Calculated properties

- polar o-phase (Pca21) ZrO2(001) with CoAl(110) top and bottom contacts shorted together, 8 cation planes thick, CsCl-type CoAl strained to fit the film, abrupt single-domain model, polarization counted from cubic fluorite: RPBE on r²SCAN+rVV10 geometries (remark: the same calculation in HSE06 missed its lab check; the electrode is strained by up to 6.5%; sensitive to spin) electron barrier (interface that the polarization points away from) 1.08 eV, electron barrier (interface that the polarization points toward) 1.81 eV, hole barrier (interface that the polarization points away from) 2.87 eV, hole barrier (interface that the polarization points toward) 2.15 eV
- ferroelectric orthorhombic (Pca2_1) Hf0.5Zr0.5O2(001) sandwiched between short-circuited Ir(001) electrodes, 8 cation planes thick, ordered alloy, fcc Ir strained to fit the film, abrupt single-domain model, polarization counted from cubic fluorite: LDA on r²SCAN+rVV10 geometries (remark: the same calculation in HSE06 missed its lab check; the electrode is strained by up to 7.4%; an electrode reconstructed) electron barrier (interface that the polarization points away from) 1.92 eV, electron barrier (interface that the polarization points toward) 2.35 eV, hole barrier (interface that the polarization points away from) 2.06 eV, hole barrier (interface that the polarization points toward) 1.64 eV
- short-circuited MoN(0001)/GaN(0001)/MoN(0001) capacitor with a wurtzite film and Mo-terminated electrodes, 8 cation planes thick, NiAs-type MoN strained to fit the film, single domain: RPBE on r²SCAN+rVV10 geometries (remark: the same calculation in HSE06 missed its lab check; an interface reacted; carriers spilled into the film in r2SCAN+rVV10, so barriers and fields reflect a pinned band edge, not the interface; in GaN, electron barriers came out too high and hole barriers too low) electron barrier (interface that the polarization points away from) -0.29 eV, electron barrier (interface that the polarization points toward) 0.26 eV, hole barrier (interface that the polarization points away from) 2.28 eV, hole barrier (interface that the polarization points toward) 1.73 eV
- Mo(110)/wz-AlN(0001)/Mo(110) heterostructure under short-circuit conditions, 8 cation planes thick, bcc Mo strained to fit the film, abrupt single-domain model: PBEsol with a finer k-mesh on r²SCAN+rVV10 geometries (remark: the same calculation in HSE06 missed its lab check) electron barrier (interface that the polarization points away from) 1.91 eV, electron barrier (interface that the polarization points toward) 2.46 eV, hole barrier (interface that the polarization points away from) 2.33 eV, hole barrier (interface that the polarization points toward) 1.77 eV
- Ir(001)/wz-AlN(0001)/Ir(001) heterostructure under short-circuit conditions, 8 cation planes thick, fcc Ir strained to fit the film, abrupt single-domain model: RPBE on r²SCAN+rVV10 geometries (remark: the same calculation in HSE06 missed its lab check) electron barrier (interface that the polarization points away from) 2.69 eV, electron barrier (interface that the polarization points toward) 3.20 eV, hole barrier (interface that the polarization points away from) 1.67 eV, hole barrier (interface that the polarization points toward) 1.15 eV
- Pt(111)/wz-Al0.67Sc0.33N(0001)/Pt(111) heterostructure under short-circuit conditions, 8 cation planes thick, ordered alloy with zigzag chains of the rarer cation, at -1% biaxial strain, fcc Pt strained to fit the film, abrupt single-domain model: r²SCAN+rVV10 (remark: the same calculation in HSE06 missed its lab check) electron barrier (interface that the polarization points away from) 2.00 eV, electron barrier (interface that the polarization points toward) 2.36 eV, hole barrier (interface that the polarization points away from) 1.46 eV, hole barrier (interface that the polarization points toward) 1.10 eV
- tetragonal P4mm PbTiO3(001) slab between two TiN(001) contacts held at the same potential, 17 cation planes thick, ending in TiO2, rock-salt TiN strained to fit the film, abrupt single-domain model: PBEsol with a finer k-mesh on r²SCAN+rVV10 geometries (remark: the same calculation in HSE06 missed its lab check; the electrode is strained by up to 8.1%; sensitive to the k-mesh; carriers spilled into the film in r2SCAN+rVV10, so barriers and fields reflect a pinned band edge, not the interface) electron barrier (interface that the polarization points away from) 0.12 eV, electron barrier (interface that the polarization points toward) -0.58 eV, hole barrier (interface that the polarization points away from) 1.48 eV, hole barrier (interface that the polarization points toward) 2.17 eV
- ferroelectric o-phase (Pca21) Hf0.5Zr0.5O2 (001) layer between two grounded V (110) contacts, 8 cation planes thick, ordered alloy, bcc V strained to fit the film, abrupt single-domain model, polarization counted from cubic fluorite: r²SCAN+rVV10 (remark: the same calculation in HSE06 missed its lab check) electron barrier (interface that the polarization points away from) 1.08 eV, electron barrier (interface that the polarization points toward) 0.56 eV, hole barrier (interface that the polarization points away from) 3.52 eV, hole barrier (interface that the polarization points toward) 4.04 eV
- short-circuited Ru/wz-AlN/Ru heterostructure with all layers (0001)-oriented, 10 cation planes thick, hcp Ru strained to fit the film, abrupt single-domain model: r²SCAN+rVV10 (remark: the same calculation in HSE06 missed its lab check; sensitive to the k-mesh) electron barrier (interface that the polarization points away from) 3.03 eV, electron barrier (interface that the polarization points toward) 3.20 eV, hole barrier (interface that the polarization points away from) 1.90 eV, hole barrier (interface that the polarization points toward) 1.72 eV
- MFM capacitor at V = 0 (film: Pca21 Hf0.5Zr0.5O2 (111), both electrodes: WN (0001) with W termination), 6 cation planes thick, ordered alloy, NiAs-type WN strained to fit the film, abrupt single-domain model, polarization counted from cubic fluorite: PBEsol on r²SCAN+rVV10 geometries (remark: the same calculation in HSE06 missed its lab check) electron barrier (interface that the polarization points away from) 1.14 eV, electron barrier (interface that the polarization points toward) 1.71 eV, hole barrier (interface that the polarization points away from) 2.86 eV, hole barrier (interface that the polarization points toward) 2.29 eV
- a shorted capacitor of polar (Pca21) ZrO2 (001) between Ta-ended TaC(111) electrodes, 8 cation planes thick, rock-salt TaC strained to fit the film, abrupt single-domain model, polarization counted from cubic fluorite: PBEsol with a finer k-mesh on r²SCAN+rVV10 geometries (remark: the same calculation in HSE06 missed its lab check) electron barrier (interface that the polarization points away from) 0.77 eV, electron barrier (interface that the polarization points toward) 1.29 eV, hole barrier (interface that the polarization points away from) 3.09 eV, hole barrier (interface that the polarization points toward) 2.57 eV
- a shorted capacitor of tetragonal (P4mm) KNbO3 (001) between SrO-ended SrNbO3(001) electrodes, 17 cation planes thick, ending in NbO2, cubic perovskite SrNbO3 strained to fit the film, abrupt single-domain model: TASK on r²SCAN+rVV10 geometries (remark: the same calculation in HSE06 missed its lab check; sensitive to the k-mesh; carriers spilled into the film in r2SCAN+rVV10, so barriers and fields reflect a pinned band edge, not the interface; rough, as the potential in the film isn't linear) electron barrier (interface that the polarization points away from) -0.46 eV, electron barrier (interface that the polarization points toward) -0.35 eV, hole barrier (interface that the polarization points away from) 2.88 eV, hole barrier (interface that the polarization points toward) 2.77 eV
- tetragonal (P4mm) BaTiO3(001) sandwiched between short-circuited Pt(001) electrodes, 17 cation planes thick, ending in BaO, at -1% biaxial strain, fcc Pt strained to fit the film, abrupt single-domain model: PBEsol with a finer k-mesh on r²SCAN+rVV10 geometries (remark: the same calculation in HSE06 missed its lab check) electron barrier (interface that the polarization points away from) 0.37 eV, electron barrier (interface that the polarization points toward) 0.82 eV, hole barrier (interface that the polarization points away from) 1.48 eV, hole barrier (interface that the polarization points toward) 1.03 eV
- ferroelectric o-phase (Pca21) Hf0.5Zr0.5O2 (001) layer between two grounded W (110) contacts, 8 cation planes thick, ordered alloy, at -1% biaxial strain, bcc W strained to fit the film, abrupt single-domain model, polarization counted from cubic fluorite: r²SCAN+rVV10 (remark: the same calculation in HSE06 missed its lab check) electron barrier (interface that the polarization points away from) 1.69 eV, electron barrier (interface that the polarization points toward) 1.91 eV, hole barrier (interface that the polarization points away from) 2.95 eV, hole barrier (interface that the polarization points toward) 2.72 eV
- tetragonal (P4mm) PbTiO3(001) sandwiched between short-circuited Pt(001) electrodes, 17 cation planes thick, ending in PbO, fcc Pt strained to fit the film, abrupt single-domain model, with Sr in place of all the outermost cations at its top interface, polarized toward the top interface: r²SCAN+rVV10 (remark: the same calculation in HSE06 missed its lab check; carriers spilled into the film in r2SCAN+rVV10, so barriers and fields reflect a pinned band edge, not the interface) electron barrier (interface that the polarization points away from) 1.13 eV, electron barrier (interface that the polarization points toward) -0.30 eV, hole barrier (interface that the polarization points away from) 0.85 eV, hole barrier (interface that the polarization points toward) 2.29 eV
- FE PbTiO3 (tetragonal, P4mm, (001) orientation) between the Co-terminated faces of two CoAl(001) electrodes shorted together, 17 cation planes thick, ending in TiO2, CsCl-type CoAl strained to fit the film, abrupt single-domain model: PBEsol with a finer k-mesh on r²SCAN+rVV10 geometries (remark: the same calculation in HSE06 missed its lab check; carriers spilled into the film in r2SCAN+rVV10, so barriers and fields reflect a pinned band edge, not the interface) electron barrier (interface that the polarization points away from) 0.69 eV, electron barrier (interface that the polarization points toward) -0.21 eV, hole barrier (interface that the polarization points away from) 0.96 eV, hole barrier (interface that the polarization points toward) 1.86 eV
- tetragonal P4mm KNbO3(001) slab between two VN(001) contacts held at the same potential, 17 cation planes thick, ending in KO, rock-salt VN strained to fit the film, abrupt single-domain model, polarity named as it started: spin-polarized r²SCAN+rVV10 on geometries relaxed without spin (remark: the same calculation in HSE06 missed its lab check; the film lost most of its polarization as it relaxed; carriers spilled into the film in r2SCAN+rVV10, so barriers and fields reflect a pinned band edge, not the interface; rough, as the potential in the film isn't linear) electron barrier (interface that the polarization points away from) -0.52 eV, electron barrier (interface that the polarization points toward) -0.53 eV, hole barrier (interface that the polarization points away from) 2.45 eV, hole barrier (interface that the polarization points toward) 2.47 eV
- short-circuited SrRuO3/BaTiO3/SrRuO3 (001) capacitor with a tetragonal P4mm film and RuO2-terminated electrodes, 17 cation planes thick, ending in BaO, cubic perovskite SrRuO3 strained to fit the film, abrupt single-domain model, with Pb in place of all the outermost cations at its top interface, polarized toward the top interface: PBEsol with a finer k-mesh on r²SCAN+rVV10 geometries (remark: the same calculation in HSE06 missed its lab check; sensitive to spin; a band edge may be pinned at the Fermi level) electron barrier (interface that the polarization points away from) 0.80 eV, electron barrier (interface that the polarization points toward) 0.14 eV, hole barrier (interface that the polarization points away from) 1.01 eV, hole barrier (interface that the polarization points toward) 1.67 eV
- Ir(111)/wz-GaN(0001)/Ir(111) heterostructure under short-circuit conditions, 8 cation planes thick, fcc Ir strained to fit the film, abrupt single-domain model: PBEsol with a finer k-mesh on r²SCAN+rVV10 geometries (remark: the same calculation in HSE06 missed its lab check; in GaN, electron barriers came out too high and hole barriers too low) electron barrier (interface that the polarization points away from) 0.80 eV, electron barrier (interface that the polarization points toward) 1.34 eV, hole barrier (interface that the polarization points away from) 1.10 eV, hole barrier (interface that the polarization points toward) 0.57 eV
- MFM capacitor at V = 0 (film: Pca21 Hf0.5Zr0.5O2 (001), both electrodes: TiN (111) with Ti termination), 8 cation planes thick, ordered alloy, rock-salt TiN strained to fit the film, abrupt single-domain model, polarization counted from cubic fluorite, with 1/2 F added for each outermost cation at its top interface, polarized toward the top interface: spin-polarized r²SCAN+rVV10 on geometries relaxed without spin (remark: the same calculation in HSE06 missed its lab check; sensitive to spin) electron barrier (interface that the polarization points away from) 0.89 eV, electron barrier (interface that the polarization points toward) 0.75 eV, hole barrier (interface that the polarization points away from) 3.73 eV, hole barrier (interface that the polarization points toward) 3.87 eV
- a shorted capacitor of polar (Pca21) Hf0.5Zr0.5O2 (111) between Ru(0001) electrodes, 6 cation planes thick, ordered alloy, hcp Ru strained to fit the film, abrupt single-domain model, polarization counted from cubic fluorite, with 1/2 O removed and 1/2 N added for each outermost cation at its top interface, polarized away from the top interface: PBEsol on r²SCAN+rVV10 geometries (remark: the same calculation in HSE06 missed its lab check) electron barrier (interface that the polarization points away from) 1.44 eV, electron barrier (interface that the polarization points toward) 1.76 eV, hole barrier (interface that the polarization points away from) 2.58 eV, hole barrier (interface that the polarization points toward) 2.26 eV
- Ni(110)/wz-AlN(0001)/Ni(110) heterostructure under short-circuit conditions, 8 cation planes thick, fcc Ni strained to fit the film, abrupt single-domain model: RPBE on r²SCAN+rVV10 geometries (remark: the same calculation in HSE06 missed its lab check) electron barrier (interface that the polarization points away from) 2.94 eV, electron barrier (interface that the polarization points toward) 2.39 eV, hole barrier (interface that the polarization points away from) 1.38 eV, hole barrier (interface that the polarization points toward) 1.93 eV
- Pd(111)/wz-AlN(0001)/Pd(111) heterostructure under short-circuit conditions, 8 cation planes thick, fcc Pd strained to fit the film, abrupt single-domain model: spin-polarized r²SCAN+rVV10 on geometries relaxed without spin (remark: the same calculation in HSE06 missed its lab check) electron barrier (interface that the polarization points away from) 3.61 eV, electron barrier (interface that the polarization points toward) 3.23 eV, hole barrier (interface that the polarization points away from) 1.30 eV, hole barrier (interface that the polarization points toward) 1.68 eV
- TiC/AlN/TiC stack in short circuit ((0001)-oriented wurtzite film, Ti-terminated (111) electrodes), 8 cation planes thick, rock-salt TiC strained to fit the film, abrupt single-domain model: PBEsol on r²SCAN+rVV10 geometries (remark: the same calculation in HSE06 missed its lab check) electron barrier (interface that the polarization points away from) 1.72 eV, electron barrier (interface that the polarization points toward) 2.44 eV, hole barrier (interface that the polarization points away from) 2.52 eV, hole barrier (interface that the polarization points toward) 1.80 eV